Crystal, System, Method, Bader charge on O in the ground state [e], "QTAIM charge of O in the presence of the core hole, including the hole's charge [e]"
(101) surface of α-cristobalite SiO₂ with a single-silanol density of 4.9 nm⁻², "surface O atom (bonded to H and Si, and to Sn of the adsorbate; 0.1 Å above the adsorbate-free surface's top heavy atom) beside intact adsorbed Sn(OMe)4, adsorbed at an areal density of 0.61/nm²", r2SCAN on r2SCAN+rVV10 geometries, -1.45, -0.87